At the HSE06 level, an O-vacancy defect with NH added, near the a-Al$_2$O$_3$/a-InGaZnO$_4$ heterointerface (6.4 Å into the amorphous InGaZnO4 from interface 1) (remark: one site in one model; a metastable level; the passivant doesn't stay bonded at the defect; the defect moves or rebonds away from this site; includes a wider rearrangement of the stack; an unsure charge correction; its depth differs with its charge; this method missed its lab check) shows a trap energy E$_T$ − E$_V$ for the +6/+5 transition, with respect to the a-InGaZnO$_4$ valence band of 1.16 eV.

According to r²SCAN, substitutional C on an O site with added H near the amorphous SiO$_2$/amorphous InGaZnO$_4$ interface (2.2 Å into the amorphous InGaZnO4 from interface 2) (remark: one site in one model; a metastable level in HSE06; the glass itself may hold the carrier; the same calculation in HSE06 missed its lab check) has a trap energy E$_T$ − E$_V$ for the 0/-1 transition, with respect to the a-InGaZnO$_4$ valence band of 1.49 eV.

According to HSE06, carbon on the oxygen site near the interface of a-HfO$_2$ on a-InGaZnO$_4$ (1.0 Å into the amorphous InGaZnO4 from interface 2) (remark: one site in one model; one charge is only metastable; the glass itself may hold the carrier; includes a wider rearrangement of the stack; this method missed its lab check) has a trap energy E$_T$ − E$_V$ for the +6/+5 transition, with respect to the a-InGaZnO$_4$ valence band of 3.46 eV, a trap energy E$_T$ − E$_V$ for the +6/+4 transition, with respect to the a-InGaZnO$_4$ valence band of 2.81 eV, a trap energy E$_T$ − E$_V$ for the +3/+2 transition, with respect to the a-InGaZnO$_4$ valence band of 2.76 eV, a trap energy E$_T$ − E$_V$ for the +2/+1 transition, with respect to the a-InGaZnO$_4$ valence band of 3.19 eV and a trap energy E$_T$ − E$_V$ for the +1/0 transition, with respect to the a-InGaZnO$_4$ valence band of 2.97 eV.